Calculated properties

According to OFR2, the Fe-Co-Ga compound Fe2CoGa4 (I4/mmm) (remark: doubtful: it includes the strain energy of another functional's geometry) has a heat of formation of -0.14 eV/atom.